We ran PBE+D3(BJ) on a sheet of GaTe (-0.75% biaxial strain in its plane) and found that its EA is 3.77 eV. When a sheet of Bi2Se2Te (+1.5% biaxial strain in its plane) is calculated with DFT (PBE), the EA is 5.05 eV. When a sheet of WSeTe is calculated with r2SCAN meta-GGA, the EA is 3.68 eV. We ran DFT (PBEsol) on a sheet of In₄N₃Cl₃ (remark: doubtful) and found that its EA is 4.54 eV. We ran SCAN on a sheet of Sb₂S₃ (antimony trisulfide) and found that its EA is 5.21 eV. We ran HSE06 hybrid DFT on a sheet of NiO₈Cl₂ and found that its EA is 4.44 eV. We ran LAK on a sheet of AlInO₃ (remark: doubtful) and found that its EA is 6.96 eV. We ran vdW-DF2 on a sheet of SnO₂ (tin dioxide) (+1% uniaxial strain in its plane, at right angles to a shortest lattice vector) and found that its EA is 6.81 eV. When a sheet of ordered ZrSSe₀.₅Te₀.₅ (+6% biaxial strain in its plane) is calculated with DFT (PBE) (remark: doubtful), the EA is 4.86 eV. We ran DFT (PBEsol) on a sheet of Bi₂S₃ (bismuth sulfide) and found that its EA is 5.36 eV. When a sheet of SnSe₂ (tin diselenide) is calculated with r2SCAN meta-GGA, the EA is 5.23 eV. We ran DFT (PBE) on a sheet of Sn₃TiS₈ (on the lattice of ZrSn3S8) and found that its EA is 5.96 eV. We ran r2SCAN meta-GGA on a sheet of ReVS₄ (+4.5% uniaxial strain along a shortest lattice vector, other dimensions held) and found that its EA is 4.99 eV. When a sheet of SnSb₂Te₄ is calculated with DFT-LDA, the EA is 4.43 eV. When a sheet of ordered In₀.₅Ga₀.₅Se is calculated with PBE0@PBE (remark: doubtful), the EA is 3.75 eV. When a sheet of MoSeTe is calculated with DFT (PBEsol) (remark: doubtful), the EA is 4.14 eV. When a sheet of Sb₂Te₃ (antimony telluride) (+1.6% uniaxial strain along a shortest lattice vector, other dimensions held) is calculated with DFT (PBE), the EA is 4.48 eV. We ran optB86b-vdW on a sheet of Sn3S5Se (remark: doubtful) and found that its EA is 5.35 eV. We ran DFT-LDA on a sheet of GeSb2Se4 (remark: doubtful) and found that its EA is 4.80 eV. When a sheet of Si₃H (+1% biaxial strain in its plane) is calculated with HSE06 hybrid DFT, the EA is 3.61 eV. We ran RPBE on a sheet of As₂Se₃ (arsenic triselenide) and found that its EA is 4.39 eV. We ran r2SCAN meta-GGA on a sheet of InSbTe₃ (-3% biaxial strain in its plane) and found that its EA is 4.85 eV. We ran DFT-LDA on a sheet of MoW₂S₄Se₂ (remark: doubtful) and found that its EA is 4.23 eV. We ran revPBE on a sheet of SnPbO₂ (+0.75% uniaxial strain along a shortest lattice vector) (remark: doubtful) and found that its EA is 3.03 eV.